Simulation summary

Ru (P6$_3$/mmc), cleavage fracture on a (0001) plane decorated with Ti_Ru substitutional defects, 3.95 Ti per nm² or 1 per 4 primitive cells of the plane, neutral cell, cut between atomic planes 2.13 Å apart | PBEsol on rescaled r2SCAN geometries (remark: the same calculation in r2SCAN missed its lab check) | change in the relaxed work of separation per Ti atom (its segregation energy from the crystal to the new surface, negative if it embrittles): -0.29 eV | relative change in the relaxed work of separation (from the pure crystal's): -3.0 %
Si (Fd$\bar{3}$m), cleavage fracture on a (111) plane decorated with Ti_Si substitutional defects, 1.95 Ti per nm² or 1 per 4 primitive cells of the plane, neutral cell, cut between atomic planes 2.36 Å apart | HSE06 on r2SCAN geometries (remark: not checked against measurements; may depend on the slab's thickness; less certain, as the guest may lift the face's reconstruction) | change in the relaxed work of separation per Ti atom (its segregation energy from the crystal to the new surface, negative if it embrittles): -1.77 eV | relative change in the relaxed work of separation (from the pure crystal's): -18.1 % | relaxed work of separation (both faces together): 2.51 J/m²